DFT results

Task: estimate the LDA result for AuMn3La2Si4 [P-4m2] (+1.5% (001) biaxial strain, out-of-plane dimension fixed).
Answer: near-EF spin polarization -18.66 % and mean in-plane stress σ∥ (positive = tensile) 3.739 GPa